r²SCAN predicts that Ta4Nb2Sn3C3 in C2/c, #15 has a Ta 5d PDOS per atom integrated over occupied states of 4.0, an EF-referenced center of mass of the occupied Ta 5d partial DOS of -3.63 eV, a Nb 4d PDOS per atom integrated over occupied states of 4.2, an EF-referenced center of mass of the occupied Nb 4d partial DOS of -3.33 eV, a Sn 5s PDOS per atom integrated over occupied states of 1.4 and an EF-referenced center of mass of the occupied Sn 5s partial DOS of -8.22 eV.
r²SCAN gives ordered TiFeIrIn0.5Ga0.5 in P-4m2, #115 a formation energy from the elements of -0.48 eV per atom.
r²SCAN gives FePd2Au2 in I4/mmm, #139 an interband ε2 at 3 eV of 11 and an interband ε2 at 5 eV of 5.0.
HSE gives Ra4Mo3O10 in Immm, #71 a highest Mo on-site moment magnitude within atom-centered spheres of 1.10 μB.
r²SCAN predicts that MnAg3Au4 in I4/mmm, #139 has a compression modulus of 126 GPa.
r²SCAN gives La2Mo2O9 in P1, #1 a G of 24.0 GPa, an elastic modulus (E) of 64.1 GPa, a Poisson's ratio ν of 0.33, a mass per unit volume of 5.44 g/cm^3, a bulk modulus of 48.9 GPa and a universal anisotropy of 4.0.
r²SCAN gives LiIn2S3Br in R-3m, #166 an in-plane (ab) electron effective mass of 0.44 m₀ and a c-axis electron effective mass of 0.48 m₀.
HSE gives Li3Sc3SiS8 in R-3m, #166 a calculated band gap of 1.61 eV.
HSE predicts that CoRh2GeO6 in R3, #146 has a highest Co on-site moment magnitude within atom-centered spheres of 2.58 μB.
r²SCAN gives ZrIrIn in P-62m, #189 a cell volume per atom of 18.9 Å3/atom.
r2SCAN+U predicts that Ba5Co5O13F in Cc, #9 has a F 2p PDOS per atom integrated over occupied states of 5.8 and a band center ε_2p − E_VBM of occupied F states of -2.99 eV.
r²SCAN predicts that V6MnNi in Pm-3, #200 has an orbital-resolved DOS at EF for V 3d (eV⁻¹ per V atom) of 0.87, an orbital-resolved DOS at EF for Mn 3d (eV⁻¹ per Mn atom) of 0.61 and an orbital-resolved DOS at EF for Ni 3d (eV⁻¹ per Ni atom) of 0.61.